With DFT (PBEsol), we obtain for Bi2SbS (space group R-3m) (remark: doubtful) a D(E) averaged from about 0.2 eV below to about 0.2 eV above EF of 0.546 states/eV per atom and a mean Fermi velocity ⟨vF⟩ of 9.102 10⁵ m/s.
With rSCAN, we obtain for CrSi (space group P21/c) (under uniaxial strain of -1% in the [100] direction) a D(E) averaged from about 0.2 eV below to about 0.2 eV above EF of 0.615 states/eV per atom.
With DFT (PBEsol), we obtain for CHf2In MAX phase (-3% strain along [1-100], no Poisson relaxation) a D(E) averaged from about 0.2 eV below to about 0.2 eV above EF of 0.250 states/eV per atom, an energy relative to the unstrained structure of 15.30 meV/atom and an axial stress under uniaxial loading (tensile positive) of -9.633 GPa.
Calculations on LiTi3O6 (space group Cm) with DFT (PBEsol) yield a D(E) averaged from about 0.2 eV below to about 0.2 eV above EF of 0.527 states/eV per atom, a spin polarization near the Fermi level of 55.69 % and a largest local magnetic moment (spin contribution) of 0.377 Bohr magnetons.
With hybrid DFT (HSE06), we obtain for HfRh4In2Si (space group P4/mmm) (+2% biaxial strain in the (001) plane, other dimensions held) a D(E) averaged from about 0.2 eV below to about 0.2 eV above EF of 0.396 states/eV per atom, an energy relative to the unstrained structure of 15.89 meV/atom and an average in-plane stress (σxx + σyy)/2 (tensile > 0) of 7.742 GPa.
With SG4, we obtain for GeNi2 (space group P-62m) a D(E) averaged from about 0.2 eV below to about 0.2 eV above EF of 0.373 states/eV per atom.
Calculations on Fe3RhTa4 (space group P4/mmm) (under +2.25% shear between [100] and [001]) with DFT (r2SCAN) yield a D(E) averaged from about 0.2 eV below to about 0.2 eV above EF of 0.788 states/eV per atom, a spin polarization near the Fermi level of 37.96 %, a largest local magnetic moment (spin contribution) of 1.920 Bohr magnetons, an energy relative to the unstrained structure of 1.723 meV/atom and a shear stress component of 1.576 GPa.
Calculations on Co5NiRu4 (space group P-6m2) with DFT (PBEsol) yield a D(E) averaged from about 0.2 eV below to about 0.2 eV above EF of 1.108 states/eV per atom, a spin polarization near the Fermi level of -19.38 % and a largest local magnetic moment (spin contribution) of 1.625 Bohr magnetons.
Calculations on Al4Cu5 (space group I4/mmm) (under uniaxial strain of -2% in the [100] direction) with DFT (PBEsol) yield a D(E) averaged from about 0.2 eV below to about 0.2 eV above EF of 0.322 states/eV per atom, an energy relative to the unstrained structure of 1.146 meV/atom and an axial stress under uniaxial loading (tensile positive) of -1.973 GPa.
With DFT (PBEsol), we obtain for Ag2AsPd5 (space group I4/mmm) a D(E) averaged from about 0.2 eV below to about 0.2 eV above EF of 0.493 states/eV per atom.
With DFT (PBEsol), we obtain for Cu3Zn4 (space group I4/mmm) a D(E) averaged from about 0.2 eV below to about 0.2 eV above EF of 0.225 states/eV per atom.
Calculations on Mn3Fe2Ni2 (space group Imm2) (at 5 GPa) with DFT (PBEsol) (remark: doubtful) yield a D(E) averaged from about 0.2 eV below to about 0.2 eV above EF of 1.159 states/eV per atom, a spin polarization near the Fermi level of 12.92 % and a largest local magnetic moment (spin contribution) of 1.848 Bohr magnetons.
With AM05, we obtain for Nb2Se3 (space group P21/m) a D(E) averaged from about 0.2 eV below to about 0.2 eV above EF of 0.513 states/eV per atom.
Calculations on Fe3Ni (space group Cmmm) with SCAN yield a D(E) averaged from about 0.2 eV below to about 0.2 eV above EF of 0.707 states/eV per atom, a mean Fermi velocity ⟨vF⟩ of 3.926 10⁵ m/s, a spin polarization near the Fermi level of -55.05 % and a largest local magnetic moment (spin contribution) of 2.727 Bohr magnetons.
Calculations on Ir2NpSi2 (space group P4/nmm) (under uniaxial strain of +1.5% in the [001] direction) with hybrid DFT (HSE06) (remark: not the ground state) yield a D(E) averaged from about 0.2 eV below to about 0.2 eV above EF of 0.509 states/eV per atom, a spin polarization near the Fermi level of 15.47 %, a largest local magnetic moment (spin contribution) of 3.635 Bohr magnetons, an energy relative to the unstrained structure of 2.521 meV/atom and an axial stress under uniaxial loading (tensile positive) of 3.244 GPa.
Calculations on Sc2Sn3Ti3Zr (space group Amm2) with optB88-vdW yield a D(E) averaged from about 0.2 eV below to about 0.2 eV above EF of 1.281 states/eV per atom.
Calculations on CGe3Si4 (space group P3m1) with hybrid DFT (HSE06) yield a D(E) averaged from about 0.2 eV below to about 0.2 eV above EF of 0.077 states/eV per atom.
With DFT (PBEsol), we obtain for Al3GaN3Sb (space group Cm) a D(E) averaged from about 0.2 eV below to about 0.2 eV above EF of 0.266 states/eV per atom.
With DFT (r2SCAN), we obtain for Ba3Si4 (space group Immm) (keeping the Ba3Ge4 lattice) a D(E) averaged from about 0.2 eV below to about 0.2 eV above EF of 0.509 states/eV per atom.
Calculations on Sr2CoPO6 (space group Fm-3m) with DFT (PBEsol) yield a D(E) averaged from about 0.2 eV below to about 0.2 eV above EF of 0.378 states/eV per atom, a spin polarization near the Fermi level of -99.94 %, a Voigt–Reuss–Hill shear modulus of 95.05 GPa, a Young's modulus (Voigt–Reuss–Hill average) of 241.7 GPa, a C11 of 255.6 GPa and a C12 of 136.9 GPa.
With r2SCAN+rVV10, we obtain for MnTe2 (space group R-3m) (-0.8% biaxial strain parallel to (0001)) a D(E) averaged from about 0.2 eV below to about 0.2 eV above EF of 0.421 states/eV per atom, a spin polarization near the Fermi level of 64.72 %, a largest local magnetic moment (spin contribution) of 3.644 Bohr magnetons, an energy relative to the unstrained structure of 0.790 meV/atom and an average in-plane stress (σxx + σyy)/2 (tensile > 0) of -0.579 GPa. Experiment gives unstrained MnTe2 (pyrite, Pa-3) an ordered moment of 5 μB (for Mn).
With r2SCAN+SOC, we obtain for Al4Au2PdPtSr2 (space group Amm2) a D(E) averaged from about 0.2 eV below to about 0.2 eV above EF of 0.475 states/eV per atom.
With DFT (r2SCAN), we obtain for IrNi5 (space group C2/m) (under uniaxial strain of +1.6% in the [001] direction) a D(E) averaged from about 0.2 eV below to about 0.2 eV above EF of 1.158 states/eV per atom, a spin polarization near the Fermi level of -66.19 % and a largest local magnetic moment (spin contribution) of 0.860 Bohr magnetons.
Calculations on FeGa3Ge2Sc3 (space group P-62m) (+2% biaxial strain parallel to (10-10)) with DFT (PBEsol) yield a D(E) averaged from about 0.2 eV below to about 0.2 eV above EF of 0.360 states/eV per atom, an energy relative to the unstrained structure of 8.140 meV/atom and an average in-plane stress (σxx + σyy)/2 (tensile > 0) of 3.875 GPa.